{"formula": "Al1 Pt1 Ru1 Zn1", "sg": "F-43m", "xc": "PBEsol", "frequency of the lowest Γ-point optical mode (negative values denote imaginary frequencies) [cm-1]": 170.7}
{"formula": "Ag2 Au6 Ge1", "sg": "Cmmm", "case": "(110) slab, 13.8 Å thick film", "xc": "HSE06", "DOS within ~0.2 eV of EF [states/eV per atom]": 0.297}
{"formula": "Co5Al", "sg": "P-62m", "case": "(10-10) surface, 14.9 Å film", "xc": "HSE06", "remark": "doubtful: the cells may be in different spin or electronic states, so their differences needn't come from the stated change", "magnetic moment per atom [μB per atom]": 1.51}
{"formula": "Fe3 Ir1", "case": "(100)-oriented film, thickness ≈ 8 Å, indexed as {0001} in the underlying hexagonal cell, Co substituted for the outermost Fe", "xc": "HISS", "remark": "doubtful", "work function Φ [eV]": 4.80}
{"formula": "HfTiIr4Zn2", "sg": "P4/mmm", "case": "Mn substituting for Ti, 1 in 4", "xc": "r2SCAN+rVV10", "remark": "doubtful: the average over energy may be far from the value at the Fermi level itself, and can even change the other way", "DOS within ~0.4 eV of EF [states/eV per atom]": 0.166}
{"formula": "Ag2 Ge1 Hg1 S2 Te2", "sg": "Fmm2", "case": "(110) slab, 12.0 Å thick film", "xc": "LDA", "theoretical band gap [eV]": 0.98}
{"formula": "Be1 Mg1 P4 Si2", "sg": "I-4", "case": "substitutional Sn on the Si site (site 2 of 2), 1 in every 10 substituted", "xc": "MACE-MPA-0 (machine-learned potential)", "energy of substitution [eV]": 0.37}
{"formula": "Mn3CoSi", "sg": "P213", "xc": "HSE06", "remark": "doubtful: it includes the strain energy of another functional's geometry", "formation enthalpy [eV/atom]": 0.28}